Simulation summary

Compound & Case & Method & Remark & log10 of an upper bound on the high-pressure rate constant in s⁻¹ at 200 °C & log10 of an upper bound on the high-pressure rate constant in s⁻¹ at 300 °C & log10 of an upper bound on the high-pressure rate constant in s⁻¹ at 400 °C \\
\hline
gas-phase reaction Hf(NCO)(OMe)3 → Hf(OMe)3 + NCO & - & a collision-limit estimate on CCSD(T)//PBE0-D3(BJ) & not checked against measurements & -37.8 & -27.5 & -20.3 \\
gas-phase reaction In(NMe2)3 → In(NMe2)2 + NMe2 & - & a collision-limit estimate on r2SCAN-D4//PBE0-D3(BJ) & not checked against measurements & 0.1 & 3.6 & 6.1 \\
gas-phase reaction Cu(hfac)(C2H4) → Cu(hfac) + C2H4 & hfac: hexafluoroacetylacetonato & a collision-limit estimate on r2SCAN-D4//PBE0-D3(BJ) & not checked against measurements & -3.7 & 0.1 & 2.8 \\
gas-phase reaction [SrI2]2 → 2 SrI2 & - & a collision-limit estimate on CCSD(T)//PBE0-D3(BJ) & not checked against measurements & -5.6 & -1.3 & 1.7 \\
the gas-phase reaction BBr → B + Br & - & a collision-limit estimate on ωB97M(2)//PBE0-D3(BJ) & not checked against measurements & -31.6 & -23.4 & -17.6 \\
gas-phase reaction HfCp(NMe2)3 → HfCp(NMe2)2 + NMe2 & - & a collision-limit estimate on ωB97M(2)//PBE0-D3(BJ) & not checked against measurements & -22.1 & -14.7 & -9.6 \\
the gas-phase reaction La(dmamp)3 → La(dmamp)2 + dmamp & dmamp: 1-dimethylamino-2-methyl-2-propoxo & a collision-limit estimate on ωB97M(2)//PBE0-D3(BJ) & not checked against measurements; the functionals disagree widely & -35.5 & -25.6 & -18.5 \\
gas-phase reaction AsMe2Et → AsMe2 + Et & - & a collision-limit estimate on PBE0-D3(BJ) & not checked against measurements & -8.2 & -3.4 & 0.0 \\
gas-phase reaction Al(dmamp)3 → Al(dmamp)2 + dmamp & dmamp: 1-dimethylamino-2-methyl-2-propoxo & a collision-limit estimate on ωB97M(2)//PBE0-D3(BJ) & not checked against measurements & -34.5 & -24.7 & -17.8 \\
gas-phase reaction V(O)Et3 → V(O)Et2 + Et & - & a collision-limit estimate on CCSD(T)//PBE0-D3(BJ) & not checked against measurements & -3.9 & 0.0 & 2.8 \\
gas-phase reaction [TiH4]2 → 2 TiH4 & - & a collision-limit estimate on ωB97M(2)//PBE0-D3(BJ) & not checked against measurements & -5.9 & -2.1 & 0.7 \\
gas-phase reaction Mg(EtCp)2 → Mg(EtCp) + EtCp & - & a collision-limit estimate on ωB97M(2)//PBE0-D3(BJ) & not checked against measurements & -15.4 & -9.1 & -4.7 \\